Computed values

| Crystal | Space group | Case | Method | Remark | Result |
|---|---|---|---|---|---|
| HfTiVN3 | Imm2, No. 44 | - | PET-OMat-S (machine-learned potential) | - | lowest zone-centre optic mode frequency (negative when imaginary) 123.9 cm-1 |
| InTe (010) | C2/m, No. 12 | 8.9 Å film | DFT-PBE | doubtful: it includes the strain energy of another functional's geometry | surface formation energy 0.04 J/m^2 |
| ZrTiN2 | R-3m, No. 166 | neutral Ti vacancy defect, 28-atom cell | DFT (LDA) | - | electronic density of states near the Fermi level (within about 0.4 eV) 0.301 states/eV per atom |
| rock-salt ZnO | Fm-3m | (110) surface, 4.6 Å film | PBE+D3 | doubtful: it includes the strain energy of another functional's geometry | surface formation energy 1.93 J/m^2 |